{"compound": "bare InP(110)", "system": "surface P atom (bonded to H and 3 In; 0.3 Å below the adsorbate-free surface's top heavy atom) beside the adsorbed product of the step N2H4 → NHNH2* + H* (N2H4 dissociates at a bond to H), coverage 0.68 per nm²", "method": "r2SCAN+rVV10", "remark": "the product may have lower forms", "bond length P-H [Å]": 1.42, "shortest bond length P-In [Å]": 2.57, "longest bond length P-In [Å]": 2.70}